Task: estimate the PBE0-D3(BJ) result for the gas-phase reaction Pt(OAc)2 → Pt(OAc) + OAc.
Answer: d(Pt-O) to the leaving ligand in the reactant 2.034 Å, Σ(Wiberg-Mayer bond orders) to the leaving ligand 0.86, Σq_Bader over the atoms of the leaving ligand, reactant state -0.45 e and electronic dissociation energy with fragments kept at their geometries in the reactant 481 kJ mol⁻¹